Simulation summary

fluorinated wurtzite ZnO(10-10), with 11.9 F per nm², C atom (bonded to 3 H and C) of intact adsorbed EtOH, coverage 0.75 per nm² by HSE06 ΔSCF on r2SCAN+rVV10 geometries (remark: its lab check passed, but had no case like this; the surface is metastable, as it has a lower form) -> core-level C 1s binding energy (from the vacuum level of the adsorbate-free surface, calibrated to one measured line) 290.91 eV
ligand exchange between Ta(CH<sub>3</sub>)<sub>3</sub>Cl<sub>2</sub> and SiH<sub>3</sub>N(CH<sub>3</sub>)<sub>2</sub> to give Ta(N(CH<sub>3</sub>)<sub>2</sub>)(CH<sub>3</sub>)<sub>2</sub>Cl<sub>2</sub> and SiH<sub>3</sub>CH<sub>3</sub> in the gas phase by ωB97X-D3(BJ) -> reaction entropy at 298 K and 1 bar -13.1 J/(mol K), zero-point contribution to the reaction enthalpy 2.8 kJ/mol
alpha-cristobalite SiO<sub>2</sub> (101) surface carrying 4.9 × 10¹⁴ single silanols/cm², band of the antisymmetric C-H stretch of CH3 bonded to N (the lower in wavenumber of 2 such; 7 modes per cell) at the reacting site after the step O-H* + Mo(NMe2)4 → O-Mo(NMe2)3* + HNMe2, supercell cross-section 1.6 nm² by GGA-PBEsol (remark: the product may have lower forms) -> mean length of the stretching bonds 1.109 Å
F_ad on the Co/Si-terminated (110) facet of CoSi<sub>2</sub> by detailed balance with unit sticking on rev-vdW-DF2 (remark: this method missed its lab check on binding energies) -> log10 of the desorption rate constant in s⁻¹ (200 °C) -39.0, log10 of the desorption rate constant in s⁻¹ (300 °C) -29.7, log10 of the desorption rate constant in s⁻¹ (400 °C) -23.2
sapphire (alumina), Na substituting for Al, M<sub>tot</sub> = 2 μ_B at q = +2, M<sub>tot</sub> = 3 μ_B at q = +1, metastable state at q = +1 by HISS + one-dimensional multiphonon theory with HSE06 coupling (remark: the spin is unsure; a lower electronic state was found; the carrier changes its orbital on the way; from an extrapolated curve; other routes probably dominate; such values missed their lab check badly, and real capture can be far faster) -> direct multiphonon capture cross-section at 300 K (electron capture at charge +2) 4.4e-17 cm²
hydroxylated monoclinic HfO<sub>2</sub>(-111) with terminal and bridging OH densities of 2.3 and 2.3 nm⁻² respectively, band of the Si-O stretch of O bonded to Hf and Si (one mode per cell) at the reacting site after the step O-H* + Si(nPr)Cl3 → O-Si(nPr)Cl2* + HCl, supercell cross-section 1.3 nm² by GGA-PBEsol (remark: the product may have lower forms) -> mean length of the stretching bonds 1.656 Å
reaction AlH3(N(CH3)3)* → AlH2(N(CH3)3)* + H* on Al-terminated Al3Ti(110) precovered with 7.1 Br per nm², cell cross-section 1.4 nm^2 by harmonic transition-state theory on rev-vdW-DF2 (remark: this method missed its lab check on clean surfaces' barriers; the surface itself rearranges; an adsorbed state may be short-lived; the layer has a lower arrangement that the search missed; the layer rearranges into a higher form than its reference, and a lower one may exist; the search may have missed a lower arrangement of the layer; may include a further rebuilding of the surface; may be too fast, as any rise to the separated fragments isn't counted) -> log10 of the forward rate constant in s⁻¹ (200 °C) 7.4, log10 of the forward rate constant in s⁻¹ (300 °C) 8.4, log10 of the forward rate constant in s⁻¹ (400 °C) 9.1
clean Ge(100)-p(2×2) with buckled dimers, surface Ge atom (bonded to 3 Ge, and to Zr of the adsorbate; 0.4 Å below the adsorbate-free surface's top heavy atom; one of 2 alike) beside the adsorbed product of the step ZrCl4 → ZrCl3* + Cl*, adsorbed at an areal density of 0.78/nm² by r2SCAN ΔSCF on r2SCAN+rVV10 geometries (remark: its lab check passed, but had no case like this; a 3p hole stands in for the 3d one; the product may have lower forms) -> core-level Ge 3d5/2 binding energy (from the vacuum level of the adsorbate-free surface, calibrated to one measured line) 33.32 eV, core-level Ge 3d5/2 binding-energy shift (relative to the substrate's own line) -0.48 eV, initial-state part of the Ge 3d5/2 shift (relative to the substrate's own line) -0.50 eV, final-state (screening) part of the Ge 3d5/2 shift (relative to the substrate's own line) 0.02 eV
bare SnO<sub>2</sub>(110) in the rutile structure, ordered monolayer of the carboxylic acid C9H18O2 (R-COOH → RCOO* + H*, R = octyl, H* on a surface anion), molecular coverage 3.11 nm⁻², 2 per periodic cell by rev-vdW-DF2 (remark: this kind of calculation missed its lab check; sensitive to the slab's thickness; such changes were mostly too negative) -> change in work function on coating (the step in the vacuum level, with no band bending) -1.77 eV
polar orthorhombic (Pca21) Hf0.5Zr0.5O2 with Se on 6.25% of the anion sites, stress-free, one quasi-random Hf16Zr16O60Se4 cell by r2SCAN+rVV10 (remark: not checked against measurements) -> Hill bulk modulus 193 GPa, Hill shear modulus 77 GPa
F-43m AlSb host with silicon incorporated at 1.56% of the antimony lattice positions (2.7×10²⁰ cm⁻³), periodic impurity array (q = 0), undoped r2SCAN+rVV10 latt. params., w/o SOC by LAK on r2SCAN geometries (remark: not checked against measurements) -> Fermi level below the valence band edge (undoped host with as many holes in rigid bands) 0.115 eV, density of states at the Fermi level (undoped host with as many holes in rigid bands) 3.6e+21 per eV per cm³
otherwise clean GaAs(110), reaction CH3* + H* → CH4(g) (recombinative desorption) at two bonded surface atoms (Ga-CH3 and Sb-H), 1.35 nm² cell by r2SCAN+rVV10 (remark: this method missed its lab check on barriers) -> activation barrier 1.22 eV, reverse barrier (from the adsorbed products) 1.85 eV